Calculated properties

solid Pb2(hmds)2(OiPr)2, molecular crystal, space group P-1, 1 formula unit per primitive cell
functional: rev-vdW-DF2
remark: this method missed its lab check on differences between like compounds; melting and decomposition are ignored; this method overstates metal-organics' vapor pressures, on average over tenfold; this functional's sublimation energies depend on the pseudopotentials
log10 of the 25 °C saturation vapor pressure in Pa: -7.4
log10 of the 150 °C saturation vapor pressure in Pa: 0.2
log10 of the 200 °C saturation vapor pressure in Pa: 2.1
log10 of the 250 °C saturation vapor pressure in Pa: 3.6
solid–vapour equilibrium temperature at 1 Torr: 474 K

bare m-HfO2(-111) surface, surface Hf atom (bonded to 6 O, and to I of the adsorbate; 1.4 Å below the adsorbate-free surface's top heavy atom; one of 4 alike) beside reacted TiI4 (split into I3Ti (on Hf and O) and I (on Hf)), coverage 0.76 per nm²
functional: PBEsol ΔSCF on r2SCAN+rVV10 geometries
remark: its lab check passed, but had no case like this; its calibration, in a metal, may not carry over; other products may be lower; less sure for a transition metal in a compound
binding energy Eb of the hafnium 4f7/2 level with respect to the vacuum level of the surface without adsorbates (calibrated to one measured line): 21.37 eV

arsenic dangling bond with three Ga neighbours plus an added F atom, near the interface of a HfO2 on GaAs(110) stack, 1.1 Å into the GaAs from interface 2, the lower (110) face of GaAs against HfO2
functional: TASK
remark: one site in one model; one charge is only metastable; a lower structure may be missing; the passivant also bonds to other atoms; the passivant doesn't stay bonded at the defect; the defect moves or rebonds away from this site; a nearby site is lower; a lower state of another sort isn't counted; its depth differs with its charge; the same calculation in HSE06 missed its lab check
energy of the 0/-1 transition level relative to the valence-band edge of GaAs: -1.98 eV

cubic ZnS (F-43m) doped with In on 1.56% of the Zn sites (4.0×10²⁰ cm⁻³), periodic array of neutral dopants, at the undoped r2SCAN lattice, no spin-orbit coupling
functional: r²SCAN
remark: not checked against measurements; its carriers are neither clearly free nor bound
mean energy of the minority-spin In s level in the conduction band (above the valence band edge): 3.06 eV
bottom of the minority-spin In s level in the conduction band (above the valence band edge): 2.95 eV
top of the minority-spin In s level in the conduction band (above the valence band edge): 3.13 eV
filling of the minority-spin In s level in the conduction band: 0.0 %
share on In of the minority-spin In s level in the conduction band: 40 %

perovskite BaZrO3 with 1 Zn and 2 Nb both substituting for Zr per 8 formula units, lowest arrangement found, stress-free, space group P4/m, pseudocubic axes a ≤ b ≤ c, single domain at 0 K and fixed strain
functional: r2SCAN+rVV10 with PBEsol's Born charges and ε∞
remark: this method missed its lab check; its symmetry isn't settled
mean zero-frequency dielectric permittivity ε(0): 70.7
total (electronic + ionic) dielectric constant along a: 64.2
static εr along b: 74.0
static εr along c: 74.0

S-adsorbed W(110) (θ = 10.6 S/nm², initially adsorbate-free surface), 0.85 nm² cell
functional: r2SCAN+rVV10
remark: from a provisional projection
ICOHP_avg,before of retained W–W back bonds for surface W that ends up bonded to 2 added S: -2.60 eV
back-bond strength as mean ICOHP after modification, intact W–W bonds of surface W bonded to 2 added S: -2.43 eV

sapphire (aluminum(III) oxide), tantalum incorporated on the aluminum sublattice (Ta_{Al}), charge -3, spin 1/2, about C1 symmetry, nucleus: Al with 6 O at 1.86 to 2.07 Å, 3.59 Å from the atom with the most spin
functional: DD-PBE0 on HSE06 geometries
remark: this charge is never the stable one; the isotropic part lacks core polarization
²⁷Al isotropic hyperfine coupling constant: 12.1 MHz
b(²⁷Al) = (A∥ − A_iso)/2: 0.87 MHz

reaction AlH3(N(CH3)3)* → AlH2(N(CH3)3)* + H* on Al-terminated RuAl(100) precovered with 1.9 chd per nm², 1.61 nm² cell, chd: 1,3-cyclohexadiene
functional: r2SCAN+rVV10//rev-vdW-DF2
remark: the same calculation in rev-vdW-DF2 missed its lab check on clean surfaces' barriers; the clean surface's cell may differ in width
transition-state destabilization relative to the clean surface, both energies referenced to the gas (positive = less stable): -0.33 eV

hexagonal tungsten(IV) selenide (P63/mmc, no. 194), 2H polytype, in shear on (0001) along [1-100], other stresses relaxed
functional: r2SCAN+rVV10
energy increase ΔE relative to the unsheared crystal at 1.4% shear strain: 0.2 meV atom⁻¹
energy increase ΔE relative to the unsheared crystal at 2.4% shear strain: 0.6 meV atom⁻¹
energy increase ΔE relative to the unsheared crystal at 3% shear strain: 0.9 meV atom⁻¹
energy increase ΔE relative to the unsheared crystal at 3.5% shear strain: 1.2 meV atom⁻¹
energy increase ΔE relative to the unsheared crystal at 4.4% shear strain: 1.7 meV atom⁻¹
energy increase ΔE relative to the unsheared crystal at 5.2% shear strain: 2.4 meV atom⁻¹

NH* + O* → OH* + N* on Ir(100)
functional: harmonic transition-state theory on RPBE//rev-vdW-DF2
log10 of the forward rate coefficient in s⁻¹ per surface site at 200 °C, for unit coverages of the reactants: 8.9
log10 of the forward rate coefficient in s⁻¹ per surface site at 300 °C, for unit coverages of the reactants: 9.5
log10 of the forward rate coefficient in s⁻¹ per surface site at 400 °C, for unit coverages of the reactants: 10.0
log10(k_rev/s⁻¹) at 300 °C, per site at unit coverages: 10.7

amorphous indium gallium zinc oxide with an atomic ratio of In:Ga:Zn = 2:3:1, O atom (bonded to 2 In, 1 Ga and 1 Zn; to 2 In and 1 Ga without the defect; 3.08 Å from the defect) at interstitial H (charge -1; as a hydroxyl; nearest metals Ga at 2.4 Å, Ga at 2.5 Å, In at 2.6 Å, Ga at 2.7 Å and In at 2.9 Å)
functional: LAK on r2SCAN geometries
remark: such values missed their lab check; a learned potential made the glass; it may ionize in a larger cell; metals trap two of the electrons, and in HSE06 such forms are almost never as stable as charge +1
NQCC C_Q for ¹⁷O: 3.73 MHz

h-BN-like GaN with 8.33% In substitution on the cation sublattice, layers constrained to be planar, clamped to the wurtzite phase's (0001) plane at +2% biaxial strain, one quasi-random Ga44In4N48 cell
functional: HSE06 on r2SCAN+rVV10 geometries
remark: not checked against measurements
ΔE relative to the wurtzite film: 476.3 meV per formula unit